PbGe3Si14C2 (Pm), +1% biaxial strain in the (100) plane
functional: N12
average volume per atom: 19.0 Å^3/atom

Cs2InBiI6 (Fm-3m), -1.5% biaxial strain in the (111) plane
functional: r²SCAN
calculated direct band gap: 0.454 eV

Ni₄SnSb (P4mm, No. 99)
functional: r²SCAN
average volume per atom: 14.2 Å^3/atom

Ba₂PdLi₃Ga₄ (P-4m2, No. 115)
functional: HSE12s
density of states within about 0.2 eV of the Fermi energy: 0.527 states/eV per atom

VMo3SSe7 (P3m1)
functional: LDA
magnetization M: 0.07 μ_B/atom

Sr2Ca2Sb2S (I4/mmm), +2.25% shear strain between [001] and [110]
functional: MS-PBEl
hole effective mass (harmonic mean over directions): 0.382 m0
E_strained − E_unstrained: 1.006 meV/atom
shear stress σs: 0.421 GPa

ZrAg₃S₄ (P-43m, No. 215)
functional: PET-OMat-S (machine-learned potential)
G_Hill: 16.28 GPa
Hill Young's modulus EH: 38.45 GPa
second-order elastic constant C11: 47.05 GPa
second-order elastic constant C12: 6.58 GPa
second-order elastic constant C44: 14.07 GPa
Poisson's ratio (Voigt–Reuss–Hill average): 0.181

KAgO₂ (C2/m, No. 12)
functional: r²SCAN
hole effective mass (harmonic mean over directions): 1.787 m0
relative energy vs. the Pmmm polymorph: 11.82 meV/atom

antifluorite Li2Te (Fm-3m)
functional: GGA-PBEsol
calculated direct band gap: 3.133 eV

Ga₂Al₂Se₃S (P3m1, No. 156), under 4 GPa
functional: r2SCAN+D3(BJ)
average volume per atom: 21.7 Å^3/atom

Sr2UCu2S5 (C2/m), +2% uniaxial strain along [001]
functional: HSE06
magnetization M: 0.20 μ_B/atom

Ti₂NbAl₅ (I4/mmm, No. 139)
functional: BEEF-vdW
density of states within about 0.2 eV of the Fermi energy: 0.631 states/eV per atom

LuF₃ (Pm-3m, No. 221), under uniaxial strain of +1.2% in the [001] direction
functional: WC
E_strained − E_unstrained: 1.809 meV/atom
uniaxial stress σ (positive in tension): 2.418 GPa

Ti₃Co₂Cu (P-3m1, No. 164)
functional: MACE-MPA-0 (machine-learned potential)
G_Hill: 34.24 GPa
Hill Young's modulus EH: 95.44 GPa
second-order elastic constant C11: 208.7 GPa
second-order elastic constant C12: 135.6 GPa
second-order elastic constant C13: 108.9 GPa
second-order elastic constant C33: 223.9 GPa

Mg₂Pt₄AlGa₃ (C2/c, No. 15)
functional: BEEF-vdW
remark: doubtful: it includes the strain energy of another functional's geometry
heat of formation: -0.67 eV atom⁻¹

Cs₆RbKHg₄P₄ (Cm, No. 8)
functional: GGA-PBEsol
average volume per atom: 46.0 Å^3/atom